## RhSi (space group Pnma), vacancy-mediated migration of Co, at a Si lattice site with a paired Si vacancy, cell axes ordered b < a < c
PBEsol on r2SCAN geometries results
remark: not checked against measurements
vacancy–solute binding energy, positive for attraction: 0.15 eV

## wurtzite GaN with Sr on 8.33% of the cation sites and Hf on 8.33% of the cation sites, stress-free, one quasi-random Ga40Sr4Hf4N48 cell, uniform polarization reversal through the layered hexagonal structure
r2SCAN+rVV10 results
remark: not checked against measurements
energy barrier to polarisation reversal, ΔEb: 384.1 meV per formula unit
energy of the polarization-reversed state with respect to the starting state, for a fixed dopant arrangement: 20.5 meV per formula unit
Ps = ΔP/2 along the c axis: 123.3 μC cm⁻²

## Si, defect pair of an interstitial Cu atom and Zn on a lattice site (Cuᵢ–Zn_{Si}), net spin moment: 1 μB for charge 0, 0 μB for charge -1
r²SCAN results
remark: such values missed their lab check
E(q = 0, Req of q = -1) − E(q = 0, Req of q = 0): 0.03 eV
S (q = 0, from the q = -1 geometry): 1.9
effective harmonic phonon energy of the q = 0 potential energy curve in the 0/-1 configuration coordinate diagram: 17 meV
E(q = -1, Req of q = 0) − E(q = -1, Req of q = -1): 0.05 eV
S (q = -1, from the q = 0 geometry): 2.3
effective harmonic phonon energy of the q = -1 potential energy curve in the 0/-1 configuration coordinate diagram: 21 meV

## anatase TiO₂, Feᵢ migration, path: the lowest for long-range travel, charge +3
GGA-PBEsol results
remark: not checked against measurements
E_mig: 0.70 eV
pressure derivative of the migration barrier, dE_m/dP: 0.8 Å^3

## isolated W adatom on a pseudomorphic Ru monolayer on Ta(110)
GGA-PBEsol results
remark: the same calculation in r2SCAN+rVV10 missed its lab check on metal adatoms; the clean slab's structure differs between functionals; the added element's arrangement is assumed; one such structure, met by chance
E_ads relative to the isolated atom, incorporated or surface-restructured configuration: -8.367 eV

## interstitial H in the near-interface region of the Al₂O₃/In-terminated InAs(001) system, 2.1 Å into the InAs from interface 2, the lower cation-terminated (001) face of InAs against Al2O3, bonded to 1 As at charge +1, bonded to 1 In at charge -1
HSE results
remark: one site in one model; one charge is only metastable; includes a wider rearrangement of the stack; not converged with the cell's size; a charge may be bound only by the small cell; this method missed its lab check; includes rebonding
ΔQ (0/-1): 9.8 amu^½ Å

## monoclinic HfO₂, defect pair of a substitutional W impurity at the Hf site and a substitutional C impurity at the O site (W_{Hf}–C_{O}), charge -2, spin 1, on the O site with 4 Hf at a mean 2.20 Å, about C1 symmetry, nucleus: Hf with 7 O at 2.02 to 2.31 Å, 3.29 Å from the atom with the most spin
DD-PBE0 on HSE06 geometries results
atomic spin population (Voronoi partitioning): 0.002 electrons

## β-Si3N4 (space group P63/m), Re on Si's site, charge 0, spin 1/2, about Cs symmetry, nucleus: Si with 4 N at 1.72 to 1.73 Å, 5.28 Å from the atom with the most spin, mean of 2 alike
r2SCAN on HSE06 geometries results
remark: the isotropic part lacks core polarization
isotropic part of the ²⁹Si hyperfine tensor: -3.04 MHz
²⁹Si anisotropic HFCC A_aniso (A∥ = A_iso + 2A_aniso): -0.32 MHz

## gas-phase oxidative addition Ru(CH3)Cp(CO) + Cl2 → Ru(CH3)CpCl2(CO)
PBE0-D3(BJ) on a saddle from the learned potential OrbMol-v2 results
remark: not checked against measurements; DFT didn't confirm this saddle
Eel(TS) − ΣE_el(isolated reactants) for the singlet path: -102.6 kJ/mol

## gas-phase reaction Ru(EtCp)(dmpd) + Si(NH2)4 → Ru(EtCp)(NH2) + Si(NH2)3(CH(C(CH2)(CH3))2), second reactant: a molecular model of an amino group; surface modeled: silicon nitride; dmpd: 2,4-dimethylpentadienyl
transition-state theory with Eckart tunneling on PW6B95-D3(BJ)//ωB97X-D3(BJ) results
remark: not checked against measurements; another of the model's groups binds in the highest saddle, which may lie too low
log₁₀ of the rate coefficient in cm³ molecule⁻¹ s⁻¹ at 100 °C in the high-pressure limit: -47.4
log₁₀ of the rate coefficient in cm³ molecule⁻¹ s⁻¹ at 200 °C in the high-pressure limit: -39.4
log₁₀ of the rate coefficient in cm³ molecule⁻¹ s⁻¹ at 300 °C in the high-pressure limit: -35.4
log₁₀ of the rate coefficient in cm³ molecule⁻¹ s⁻¹ at 400 °C in the high-pressure limit: -32.6

## zinc-blende ZnSe (space group F-43m), interstitial H, charge +1, no free-carrier scattering, 1e20 defects/cm³
r2SCAN + T-matrix and Boltzmann transport results
remark: this method missed its lab check on dopants that give free carriers; the defect's scattering is probably a little low; rough, as an atom is too loosely held to be harmonic
average inverse relaxation time for phonon-defect scattering at 0.5 THz (force-constant change ΔK only): 0.33 ns⁻¹
average inverse relaxation time for phonon-defect scattering at 1 THz (force-constant change ΔK only): 15 ns⁻¹
average inverse relaxation time for phonon-defect scattering at 1.5 THz (force-constant change ΔK only): 78 ns⁻¹
average inverse relaxation time for phonon-defect scattering at 2 THz (force-constant change ΔK only): 49 ns⁻¹
average inverse relaxation time for phonon-defect scattering at 3 THz (force-constant change ΔK only): 39 ns⁻¹

## InGaZnO₄ in the amorphous phase, O atom (bonded to 2 In and 2 Zn; 2.70 Å from the defect) at interstitial H (charge -1; as H on metal; nearest metals In at 1.8 Å, In at 2.2 Å, Zn at 2.4 Å, Ga at 3.1 Å and Ga at 3.3 Å)
r²SCAN results
remark: not checked against measurements; a learned potential made the glass; usually not the lowest form at this charge; includes a lasting rearrangement of the glass; without the cell's charged background, about 0.2 eV higher per unit of positive charge; with the core hole its sign may differ
O 1s XPS binding energy shift (initial-state approximation) referenced to the mean of all O sites in the defect-free film: -0.01 eV
initial-state O 1s core-level shift (CLS) from the same atom's binding energy in the pristine structure: -0.51 eV

## a-InZnO (In:Zn = 5:1), H atom (neighbours Zn at 1.69 Å (which has 3 O), In at 1.98 Å (5 O); nearest O at 2.57 and 2.60 Å) at interstitial H (charge -1; as H on metal; nearest metals Zn at 1.7 Å, In at 2.0 Å, Zn at 2.5 Å, Zn at 3.2 Å and In at 3.3 Å)
HSE06 on r2SCAN geometries results
remark: such values missed their lab check, which had only other elements; a learned potential made the glass; usually not the lowest form at this charge
²H QCC (C_Q): 0.038 MHz
electric field gradient asymmetry parameter: 0.82

## neutral loss of NCO on electron ionization of gaseous B(NCO)₃ (products: B(NCO)₂⁺ + NCO + 2 e⁻)
CCSD(T)//ωB97X-D3(BJ) results
remark: not checked against measurements
0 K thermochemical threshold energy: 12.33 eV

## alpha-Al2O3 (space group R-3c), C on Al's site next to Y on Al's site, charge -1, C1 symmetry, local vibrational mode: the 2nd highest of 2 found about its light atoms
RPBE at r2SCAN's lattice results
remark: its lab check passed, but had no case like this; the structure may be metastable in r2SCAN; may lie within the host's longitudinal optical band
mode frequency (harmonic): 891 cm⁻¹

## CH₂-bridged OSG (SiCOH) with CH₂ at 25% of the bridging sites (modeled as Si₃₂C₁₆O₄₈H₃₂), reaction Si-C + HBr → Si-Br + H-C of one molecule with one Si-C bond, transition state of attack on Si bonded to 2 O and 2 C, at one 1.87 Å bond chosen for a low-energy TS, the leaving C linked to 2 H and 2 Si with angles of 108°, 108° and 120° to that bond
r2SCAN+rVV10 results
remark: the glass is a bond-switching model
atoms-in-molecules (AIM) charge on the Si undergoing attack: 2.97 e
Bader charge of the leaving carbon: -0.78 e
AIM charge on the bromine atom from the reactant molecule: -0.73 e
AIM charge on the hydrogen atom being transferred: -0.05 e

## rutile SnO₂, substitutional Cd impurity at the Sn site (Cd_{Sn}), charge -1, spin 1/2, about C2h symmetry, nucleus: Sn with 6 O at 1.98 to 2.08 Å, 3.89 Å from the atom with the most spin, mean of 2 alike
PBEsol on HSE06 geometries results
remark: the isotropic part lacks core polarization
isotropic component of the tin-119 hyperfine tensor: 20.5 MHz
anisotropic ¹¹⁹Sn hyperfine coupling constant b (A∥ = a + 2b): -0.80 MHz

## the transition state of the gas-phase ligand exchange WCl6 + Al(N(CH3)2)3 → W(N(CH3)2)Cl5 + Al(N(CH3)2)2Cl, singlet path, step 2 of 2
ωB97X-D3(BJ) results
abs(ν_imag): 32 cm⁻¹
Hirshfeld charge of the first reactant fragment: 0.06 e

## HfZrO4 (space group Pc), Si on Hf's site next to interstitial O, polar orthorhombic phase, Hf and Zr in alternate (001) planes, charge -1, spin 1/2, about C1 symmetry, nucleus: O with 1 O at 1.98 Å, 1 Hf at 2.04 Å and 2 Zr at 2.16 to 2.20 Å, 1.98 Å from the atom with the most spin
DD-PBE0 on HSE06 geometries results
remark: this charge is never the stable one
a_iso(¹⁷O): -59.1 MHz
A_dip(¹⁷O) (A∥ = A_iso + 2A_dip): -75.9 MHz
¹⁷O NQCC: -6.44 MHz
atomic spin population (Voronoi partitioning): 0.460 electrons

## gas-phase dissociation Sc(NEtMe)2(OH)⁺ (rearranged) → Sc(NEtMe)2⁺ (rearranged) + OH
ωB97M-V//ωB97X-D3(BJ) results
remark: not checked against measurements
energy of dissociation at 0 K: 3.56 eV

## polar orthorhombic HfO₂ (space group 29) with cation-site Y at 6.25% and compensating O vacancies on 1.56% of the O sublattice, ε = 0% (biaxial), (111) film, Hf₃₀Y₂O₆₃ SQS supercell, uniform P reversal along the tetragonal-mediated path
HSE06 on r2SCAN+rVV10 geometries results
calculated Eg (at the transition state): 5.39 eV

## Si,Ti:HfO₂, orthorhombic Pbcn, 6.25% Si + 6.25% Ti on cation sites, fully relaxed Hf₂₈Si₂Ti₂O₆₄ supercell, one special quasi-random structure
r2SCAN+rVV10 results
remark: not checked against measurements
shortest lattice parameter of the pseudocubic cell: 4.857 angstrom
intermediate edge length of the pseudocubic cell: 5.119 angstrom
length of the longest pseudocubic cell edge: 5.597 angstrom

## single H adatom on bare CoSi2(111), ending in a Si-Co-Si trilayer
transition-state theory on rev-vdW-DF2 with r2SCAN+rVV10's prefactor results
remark: the same calculation in r2SCAN+rVV10 missed its lab check on barriers
site-to-site jump frequency per path along the easiest direction at 25 °C: 50000 s⁻¹
site-to-site jump frequency per path along the easiest direction at 100 °C: 2.6e+06 s⁻¹
site-to-site jump frequency per path along the easiest direction at 250 °C: 2.4e+08 s⁻¹
site-to-site jump frequency per path along the easiest direction at 400 °C: 3e+09 s⁻¹

## bare diamond(100), with symmetric dimers (2×1), reacted SiCl4 (split into Cl3Si (on C) and Cl (on C)), coverage 0.99 per nm²
r2SCAN on r2SCAN+rVV10 geometries results
remark: other products may be lower
adsorbate-induced VL shift vs. the surface before adsorption: -0.03 eV